Task: estimate the r2SCAN+rVV10 result for CdPbSe<sub>2</sub>Sn<sub>2</sub>Te<sub>2</sub> [#47] (remark: doubtful: the cell and its end members may not have kept one structure).
Answer: mixing energy relative to PbCdSn<sub>2</sub>Se<sub>4</sub> and PbCdSn<sub>2</sub>Te<sub>4</sub> in the Pmmm structure 41.09 meV atom⁻¹